formula, symmetry, system, method, remark, result
OH-terminated α-cristobalite SiO2(101) with 4.9 single Si-OH groups per nm², -, "band of the antisymmetric Si-O stretch of O bonded to two Si (one mode per cell) at the reacting site after the step Si-O-H* + HfCl4 → Si-O-HfCl3* + HCl (earlier: SiCl4 binds at O-H and loses Cl as HCl, then H2O replaces the grafted group's Cl with OH, releasing HCl (three times)), 1.6 nm² supercell", DFT-PBEsol, not checked against measurements; the product may have lower forms, "infrared intensity I_⊥ (per cell, field perpendicular to the surface plane) 250 km/mol"
"aqueous H2O2 oxidation, with HF participating, of the Ge–Si bond in a cluster mimicking SiGe (GeH(SiH3)(OH)-SiH3)", -, "3 additional explicit water molecules, 1 M preassociated etchant, stepwise oxidation", LC-ωPBE-D3(BJ)/SMD//B3LYP-D4, this method missed its lab check, "Gibbs free energy of association of the separated reactants into the reactant complex at 25 °C 17.5 kJ/mol; Gibbs free energy of the first transition state (Si-F bond formation and 2 H transfers) relative to the separated reactants at 25 °C 68.0 kJ/mol; ΔG (separated reactants → intermediate, bond uncleaved, T = 25 °C) 36.9 kJ/mol; Gibbs energy of the second transition state relative to the separated reactants (Ge-O forms, Si-O forms, Ge-Si breaks, O-O breaks and 2 H transfers, 25 °C) 118.8 kJ/mol; free energy of the product complex with respect to the isolated reactants at 25 °C -434.3 kJ/mol"
amorphous In3GaZn2O8 capped with amorphous Al2O3, -, O atom (bonded to 1 Zn at 1.98 Å and 3 In at 2.14 to 2.36 Å; 4.6 Å from the defect's centre; 2.5 Å into the amorphous In3GaZn2O8 from the interface) at an O vacancy (charge +2; 5.2 Å into the amorphous In3GaZn2O8 from the interface) in a stack, PBEsol ΔSCF on HSE06 geometries, atoms' shifts narrowly missed their lab check; one small model of the interface; includes a wider rearrangement of the stack, O 1s chemical shift relative to the same atom in the absence of the defect 0.54 eV; initial-state component of the O 1s CLS vs. the same atom in the defect-free cell 0.57 eV; final-state relaxation contribution to the O 1s BE shift vs. the same atom with no defect -0.03 eV
amorphous HfO2 capped with amorphous La2O3, -, O atom (bonded to 4 La at 2.25 to 3.14 Å; 6.3 Å from the defect's centre; 4.9 Å into the amorphous La2O3 from the other interface) at an O vacancy (charge +1; spin moment 1 μB; 3.5 Å into the amorphous La2O3 from the interface) in a stack, PBEsol ΔSCF on HSE06 geometries, atoms' shifts narrowly missed their lab check; one small model of the interface; the mean of any spin-split line, "O 1s core-electron binding energy shift (ΔCEBE), zeroed at the interior average of the amorphous La2O3 film without the defect -0.11 eV"
clean (101) face of TiO2 in the anatase structure, -, "Al atom (bonded to 2 C and Cl, and to O of the surface) of intact adsorbed AlMe2Cl, adsorption density 0.86 nm⁻²", r²SCAN ΔSCF on r²SCAN+rVV10 geometries, "its lab check passed, but had no case like this; its calibration, in a metal, may not carry over", "Al 2p3/2 binding energy (referenced to the vacuum level of the adsorbate-free surface, calibrated to one measured line) 78.36 eV"
single I dopant replacing a host atom 4.4 Å under the Ru(10-11) surface, -, -, BEEF-vdW on rescaled rev-vdW-DF2 geometries, the same calculation in rev-vdW-DF2 missed its lab check on pure metals, ΔE for host + HI(g) → host with I replacing one Ru + ½ H2(g) + Ru(s) 3.59 eV
monoclinic HfO2, P21/c, "Sn on Hf's site next to Y on Hf's site, charge 0, spin 1/2, about C1 symmetry, nucleus: Y with 7 O at 2.15 to 2.39 Å, part of the defect, 4.5 Å from the atom with the most spin", r²SCAN on HSE06 geometries, the isotropic part lacks core polarization, isotropic part of the ⁸⁹Y hyperfine tensor -11.3 MHz; anisotropic ⁸⁹Y hyperfine parameter b (A∥ = a + 2b) -2.93 MHz
the reaction 5 TiCpCl3(g) + 27/2 Si2Cl6(g) + 5/2 H2(g) → Ti5Si3(s) + 24 SiCl4(g) + 5 CpH(g), -, -, r²SCAN+rVV10//rev-vdW-DF2, "this method missed its lab check, putting depositions too far uphill", reaction energy (electronic) 5.42 eV; Gibbs free energy of reaction at 200 °C and 1 bar partial pressure of each gas 1.05 eV; Gibbs free energy of reaction at 300 °C and 1 bar partial pressure of each gas 0.23 eV; Gibbs free energy of reaction at 400 °C and 1 bar partial pressure of each gas -0.55 eV
"RuO4/β-Si3N4(0001) adsorption system, bare surface", -, "non-dissociative adsorption, θ = 0.67 nm⁻²", ωB97M-V//r²SCAN+rVV10, "not checked against measurements; not fully relaxed; the surface is metastable, as it has a lower form", adsorption energy E_ads (negative = exothermic) -7.17 eV
zinc-blende indium phosphide, F-43m, "H in an interstitial position (H_i), charge 0, spin 1/2, about C3v symmetry, nucleus: In with 4 P at 2.54 to 2.57 Å and 1 H at 2.77 Å, 4.22 Å from the atom with the most spin, mean of 3 alike", DFT-HSE06, this charge is never the stable one; the isotropic part lacks core polarization, ¹¹⁵In HFC tensor principal value closest to zero 188 MHz; principal ¹¹⁵In hyperfine coupling constant of intermediate magnitude 188 MHz; largest-magnitude principal value of the ¹¹⁵In hyperfine tensor 205 MHz
a-InGaZnO (In:Ga:Zn = 3:1:1), -, "Zn atom (bonded to 4 O; 3.41 Å from the defect) at an O vacancy (charge +2; the missing O was bonded to 2 In and 1 Ga; nearest metals Ga at 2.1 Å, In at 2.2 Å, In at 2.3 Å, In at 3.1 Å and Zn at 3.4 Å)", DFT-r2SCAN, "not checked against measurements; a learned potential made the glass; without the cell's charged background, about 0.2 eV higher per unit of positive charge; with the core hole its sign may differ", "ΔE_B(Zn 1s, initial state) with respect to the pristine-film Zn average 0.24 eV; initial-state Zn 1s core-level binding energy shift relative to the same atom in the defect-free structure -0.09 eV"
orthorhombic Cu3Al, Pmmn, "free-standing (010) nanofilm (thickness 0.64 nm), a shorter than b, 5 atomic layers, Al/Cu-terminated on both faces", RPBE on rescaled r²SCAN geometries, this method missed its lab check on elements' work functions, WF 4.31 eV